| Compound | Symmetry | System | Method | Average volume per atom [Å^3/atom] |
|---|---|---|---|---|
| HfZr2PtS8 | C2/m | - | SevenNet-0 (machine-learned potential) | 23 |
| Al4GaInP6 | P3m1, no. 156 | (0001) in-plane biaxial strain of -3% | MS0 | 20 |